Calculated properties

BN (F-43m), C on B's site next to a vacancy of B, charge 0, spin 1, about Cs symmetry, nucleus: B with 4 N at 1.52 to 1.59 Å, 3.05 Å from the atom with the most spin, mean of 2 alike; HSE06 (remark: in a test radical the isotropic part was over 25% off the all-electron value); ¹¹B isotropic HFCC: -7.25 MHz; ¹¹B anisotropic hyperfine constant b (A∥ = a + 2b): 1.40 MHz